DFT results

1. Al2BPAs2 in P3m1: DFT (LDA) me* 0.17 mₑ
2. RbBrF in I4/mmm: AM05 me* 1.16 mₑ
3. ordered In0.25Al0.75As0.5Sb0.5 in Cm: DFT-PBEsol me* 0.10 mₑ
4. BaSe3 in P4/mbm: HLE16 me* 0.52 mₑ
5. ordered Cs0.5K0.25Rb0.25AuSe in Imm2: DFT-PBEsol me* 0.37 mₑ
6. LuAlTa2O8 in Cmmm: MS1 me* 1.28 mₑ
7. SrMgAsBr in P4/nmm: DFT-r2SCAN me* 0.33 mₑ
8. GeSSe in Cc: optB88-vdW me* 0.64 mₑ
9. langasite-type Ca3Al3Si2TaO14: BEEF-vdW (remark: doubtful) me* 2.04 mₑ
10. Na2RuI6 in R-3: DFT-HSE06 me* 1.03 mₑ
11. Ba2MgBi2 in Cmc21: DFT-PBEsol me* 0.09 mₑ
12. CdBeZn2S4 in P3m1: DFT-PBEsol me* 0.20 mₑ
13. RbKNaSb in F-43m: DFT-HSE06 me* 0.12 mₑ
14. CaAlAsO in P63mc: mBJ me* 0.35 mₑ
15. Ca2LiO2Br in R-3m: DFT-PBEsol me* 0.49 mₑ
16. Cs4AuCl3 in Pm-3m: r2SCAN+SOC me* 0.64 mₑ
17. BiSb3Se4Te2 in Pm: r2SCAN+D3(BJ) me* 0.13 mₑ
18. AlScGe2O7 in C2: r2SCAN+D3(BJ) me* 0.44 mₑ
19. ordered K2Si0.5Ge0.5As2 in I222: DFT-PBEsol me* 1.08 mₑ
20. ordered SrAgP0.5As0.5 in P-6m2: DFT-r2SCAN me* 0.04 mₑ
21. ZnIn3BiTe4 in P1: DFT-PBEsol me* 0.05 mₑ
22. BiSbO4 in I41/a: vdW-DF2 me* 0.78 mₑ
23. ordered AuPSe0.5S1.5 in P1: r2SCAN+D3(BJ) (remark: doubtful) me* 0.37 mₑ
24. In2AlGaTe4 in C2: AM05 me* 0.34 mₑ
25. Cu2GaBS4 in I-4: DFT-PBEsol me* 0.27 mₑ
26. LiNbOsSn in F-43m: DFT-PBEsol me* 0.36 mₑ
27. ordered LiIn0.5Ga0.5Te2 in I-42m: DFT-HSE06 me* 0.16 mₑ
28. GaSiO3 in P-31m: r2SCAN+D4 me* 0.41 mₑ
29. Ag3AlGa2Se6 in C2: DFT-r2SCAN me* 0.11 mₑ
30. ZnPtO3 in R3c: DFT-PBEsol me* 1.10 mₑ
31. Al3P2As in I-4m2: r2SCAN+D4 (remark: doubtful) me* 0.32 mₑ
32. ordered WS1.5Te0.5 in Pm: r2SCAN+rVV10 me* 0.55 mₑ